An O atom (neighbours Zn at 1.85 Å (which has 4 O), Zn at 1.86 Å (4 O), In at 2.02 Å (6 O); 3.45 Å from the defect) at an O vacancy (charge +2; the missing O was bonded to 4 Zn; nearest metals Zn at 2.4 Å, Zn at 2.5 Å, Zn at 2.6 Å, Zn at 2.6 Å and Zn at 3.3 Å) in amorphous oxide of In and Zn in the atomic ratio 1:3 (smeared by 1 eV, energy axis anchored to the peak position measured for ZnO) was studied in LAK with a full core hole on r2SCAN geometries (remark: not checked against measurements; a learned potential made the glass; includes a lasting rearrangement of the glass), where its O K-edge σ_abs at peak 1 of 4 equals 0.76 Mb, its maximum cross-section σ_max of O K-edge absorption peak 2 of 4 equals 0.66 Mb, its σ_peak (O K-edge XAS, peak 3 of 4) equals 0.69 Mb and its cross section at the 4th of 4 maxima in the O K-edge XANES equals 0.48 Mb.

Within r2SCAN meta-GGA, an O atom (neighbours Ga at 1.80 Å (which has 4 O), Ga at 1.98 Å (5 O), In at 2.16 Å (4 O); 3.56 Å from the defect) at an O vacancy (charge +1; the missing O was bonded to 1 In, 1 Ga and 1 Zn; nearest metals Ga at 1.7 Å, Zn at 2.0 Å, In at 2.1 Å, In at 3.2 Å and Zn at 3.5 Å) in amorphous 2:3:1 indium-gallium-zinc oxide (remark: a learned potential made the glass; this form is never the stable one in HSE06) is found to have a local s spin magnetization inside the PAW sphere of 0.004 electrons and an atomic p spin population (PAW sphere) of 0.046 electrons.

HfI4 adsorbed on a full inhibitor layer of acetylacetone (enol) (bound by Hacac → C5H7O2* + ½ H2; 2.5 per nm²) on clean Ru(0001) (1.57 nm² supercell) was studied in r2SCAN+rVV10 (remark: not checked against measurements), where its adsorption energy for molecular (undissociated) adsorption, negative if favorable equals -0.76 eV.

An O atom (bonded to 2 In, 1 Ga and 1 Zn at 1.98 to 2.20 Å) in a-InGaZnO4 (cooling rate 3 K/ps) (defect-free quenched configuration #1) was studied in r2SCAN meta-GGA (remark: such values missed their lab check; a learned potential made the glass), where its C_Q(¹⁷O) equals 4.16 MHz and its quadrupole asymmetry parameter η equals 0.21.

A Sc dopant on a Si site in low quartz (O2Si) was studied in DD-RSH-CAM (remark: this method missed its lab check on levels), where its zero-phonon line (ZPL) for electron capture at q = 0 equals 7.22 eV, its Franck–Condon relaxation energy on electron trapping by the 0 charge state equals 1.78 eV, its mean phonon energy ħω for electron capture at q = 0 equals 87 meV, its lower limit on the Huang–Rhys factor for electron capture by a center of charge 0 equals 20.4, its classical nonradiative multiphonon (NMP) barrier for electron capture in charge state 0 equals 4.17 eV and its photoluminescence peak energy for radiative recombination of a conduction-band electron with the defect in charge state 0 equals 5.44 eV.

Within dielectric-dependent r2SCAN hybrid on r2SCAN geometries, the perfect screw dislocation on the (0001) basal plane of GaN in P63mc, #186 (Burgers vector 1/3⟨11-20⟩, line along ⟨11-20⟩, core structure: glide set, reconstructed with a double period, dipole array with cores 16 Å apart) (remark: the same calculation in r2SCAN missed its lab check) is found to have a relative core energy ΔE_core (vs the r2SCAN ground-state core) of 0.240 eV/Å.

Within r2SCAN molecular dynamics, a recoiling O atom in HfO2 (monoclinic baddeleyite structure, axes a < b < c, β = 99°, bonded to 3 Hf, 192-atom cell at 0 K, kicked about 3° off the line of one of its bonds, towards that neighbour, 3° from pointing at a bonded neighbour, 68° from the c axis, on a line that passes 0.1 Å from the Hf atom 2.0 Å ahead, one trajectory after a recoil of 35.7 eV) (remark: the pseudopotentials are a few % off in the closest collision) is found to have a PE at 311.65 fs, referenced to the perfect lattice of 14.79 eV, a PE at 469.15 fs, referenced to the perfect lattice of 11.58 eV and a PE at 701.64 fs, referenced to the perfect lattice of 8.85 eV.

Within rev-vdW-DF2//r2SCAN+rVV10, the reaction SiMe3* → SiMe2* + Me* (further dissociation; following SiMe3(NMe2) → SiMe3* + NMe2*; the grafted Si is bonded to one Pt of the surface) on clean Pt(111) (1.07 nm² surface cell) (remark: not checked against measurements; its electronic state is in doubt; the initial surface has a lower form) is found to have a reaction energy of 0.14 eV and a ΔE_r to the product at the lowest-energy site found of -0.48 eV.